La21Fe8C12Sb7 (No. 225); DFT-r2SCAN; bulk modulus 61 GPa
FeS2O6 (No. 2); r2SCAN+U; bulk modulus 34 GPa
wurtzite CuH; DFT-r2SCAN; bulk modulus 119 GPa [measured: bulk modulus 72.5 GPa (298 K, DAC XRD compression)]
La4PS3 (No. 139); r2SCAN+rVV10; bulk modulus 85 GPa
BaPdAgGe2 (I-4m2); DFT-r2SCAN; bulk modulus 73 GPa
Ce(OH)2Cl (No. 11); r2SCAN+U; bulk modulus 55 GPa
Ba2Mg12Ga7 (No. 147); DFT-r2SCAN; bulk modulus 43 GPa
BaTa2O3(PO4)2 (R-3m); DFT-r2SCAN; bulk modulus 88 GPa
ScHfB4 (P6/mmm); DFT-r2SCAN; bulk modulus 224 GPa
Ti8ON4 (No. 115); DFT-r2SCAN; bulk modulus 213 GPa
CaSc6Se8 (Fm-3m); DFT-r2SCAN; bulk modulus 76 GPa
ScCoGa (P-62m); DFT-r2SCAN; bulk modulus 108 GPa
Sc4GaSnN2 (No. 187); DFT-r2SCAN; bulk modulus 118 GPa
MoCrP (No. 189); DFT-r2SCAN; bulk modulus 208 GPa
SrZnGa3 (No. 119); DFT-r2SCAN; bulk modulus 60 GPa
DyFe4Si2 (No. 58); DFT-r2SCAN; bulk modulus 137 GPa
Ba2Rh5Ga4 (No. 69); DFT-r2SCAN; bulk modulus 97 GPa
Ag2PdAlF6 (No. 2); DFT-r2SCAN; bulk modulus 73 GPa
Sc5Al3C4 (No. 127); DFT-r2SCAN; bulk modulus 126 GPa
Co2Ni8Pd (C2/m); DFT-r2SCAN; bulk modulus 216 GPa
La2MnSi2 (C2/m); DFT-r2SCAN; bulk modulus 65 GPa
OsO2 (No. 136); DFT-r2SCAN; bulk modulus 311 GPa
CaLa6In5 (Immm); DFT-r2SCAN; bulk modulus 45 GPa
ZrNiBi (No. 216); DFT-r2SCAN; bulk modulus 115 GPa
Y8GeAs4S3 (R-3m); DFT-r2SCAN; bulk modulus 84 GPa
NiGa2Se4 (No. 164); r2SCAN+rVV10; bulk modulus 40 GPa
RhIr3Al4 (I4/mmm); DFT-r2SCAN; bulk modulus 242 GPa
YGaAl2 (No. 123); DFT-r2SCAN; bulk modulus 77 GPa
Cs2Y2Bi2S (No. 139); r2SCAN+rVV10; bulk modulus 28 GPa
Mg6RhZn (No. 139); DFT-r2SCAN; bulk modulus 56 GPa
RhAl5 (I4/mcm); DFT-r2SCAN; bulk modulus 111 GPa
Mg2CrRh3 (Cmmm); DFT-r2SCAN; bulk modulus 147 GPa